First-principles data

Calculations on the initial uptake of MoO2Cl2 after the inhibitor ethanol (100 Pa; a layer with a one-molecule gap in each cell wherever it stays) on clean Mo(110) versus NH2-terminated AlN(0001) with one quarter of the top Al atoms carrying NH3 instead (precursor gas at 10 Pa) with transition-state theory on rev-vdW-DF2//r2SCAN+rVV10 (no better than guessing on published processes) (remark: this method missed its lab check on sticking probabilities; first steps on ideal surfaces, not a film's selectivity; the limits are for a further step that takes 1 s or no time; this approach missed its lab check on selectivity; uptake on AlN is rough; uptake on Mo(110) is rough) yield a lower limit of the common logarithm of the Mo(110)-to-AlN uptake-rate ratio at 250 °C of 3.9, a lower limit of the common logarithm of the Mo(110)-to-AlN uptake-rate ratio at 400 °C of 4.4, a lower limit of the common logarithm of the Mo(110)-to-AlN uptake-rate ratio at 550 °C of 4.6, an upper limit of log10 of the uptake rate on Mo(110) over that on AlN at 250 °C of 7.1, an upper limit of log10 of the uptake rate on Mo(110) over that on AlN at 400 °C of 6.8 and an upper limit of log10 of the uptake rate on Mo(110) over that on AlN at 550 °C of 6.6.